Simulation summary

Crystal  Symmetry  Case  Method  Remark  Result
gaseous Ti(OEt)3  -  name: triethoxotitanium  ωB97X-D3(BJ)  -  Hirshfeld charge on the Ti atom 0.57 e; Hirshfeld charge on each ethoxo ligand -0.19 e; Hirshfeld spin population on the Ti atom 0.98; Hirshfeld spin population on each ethoxo ligand 0.01
Si2H6 adsorption on Ru/Si-terminated CsCl-type RuSi(110)  -  -  r2SCAN+rVV10//rev-vdW-DF2  the same calculation in rev-vdW-DF2 missed its lab check on binding energies; an adsorbate has partly split  harmonic free energy of adsorption at 10 Pa (200 °C) -1.81 eV; harmonic free energy of adsorption at 10 Pa (300 °C) -1.54 eV; harmonic free energy of adsorption at 10 Pa (400 °C) -1.27 eV
the gas-phase dissociation ZrHF3 → ZrF3 + H  -  -  B2GP-PLYP-D3(BJ)//ωB97X-D3(BJ)  not checked against measurements  bond dissociation energy at 0 K 3.06 eV
hexagonal ZrPtGa  P-62c  r2SCAN-relaxed structure  r2SCAN + Boltzmann transport with a constant relaxation time  this method missed its lab check on Hall coefficients for a constant mean free path; so anisotropic that a polycrystal's value can lie far from the mean  ordinary weak-field Hall coefficient at 295 K (negative if electron-like) (field along a) -7.70 ×10⁻¹⁰ m³/C; ordinary weak-field Hall coefficient at 295 K (negative if electron-like) (field along c) -2.29 ×10⁻¹⁰ m³/C; ordinary weak-field Hall coefficient at 295 K (negative if electron-like) (averaged over directions) -5.90 ×10⁻¹⁰ m³/C
the gas-phase reaction Al(CH3)3 + HOSiH2OSiH2OH → Al(OSiH2OSiH2OH)(CH3)2 + CH4  -  path: proton relay through the neighboring OH; second reactant: a molecular model of a pair of neighbouring silanols; surface modeled: silica  r2SCAN-D4//ωB97X-D3(BJ)  not checked against measurements; the direct proton transfer may be lower  activation enthalpy at 298 K (from separated reactants, singlet path) -49.0 kJ/mol
clean TiN(100) surface  -  tricarbonyl(2,3-dimethylbutadiene)ruthenium adsorbed on a full inhibitor layer of 3-hexyne (bound by hexyne → C6H9* + ½ H2; 2.8 per nm²), surface cell area 1.78 nm²  r2SCAN+rVV10  its electronic state is in doubt  shortest distance from the molecule's O to the surface's Ti 2.51 Å; height of the precursor's Ru above the undisturbed layer's top heavy atom 0.5 Å; net Bader charge of the adsorbed molecule -0.04 e
Ge(110):H (1 H per top Ge)  -  etch step (*Ge)(*GeH)2GeH + NH3(g) → (*Ge)(*GeH)GeH(NH2) + *GeH2 (NH3 breaking the Ge-Ge chain bond), cell area 1.36 nm²  r2SCAN+rVV10  -  length of the new Ge-N bond in the product 1.85 Å; length of the new Ge-H bond in the product 1.53 Å
the reaction CHOH* → HCO* + H* on Si-terminated NiSi2(111)  -  -  rev-vdW-DF2  not checked against measurements  reaction energy (each species adsorbed separately) -0.53 eV